Computed values

When tetragonal In2Al3P5 (I-4m2, No. 119) (under 3 GPa) is calculated with HSE06 hybrid DFT, the computed E_g^dir is 2.055 eV.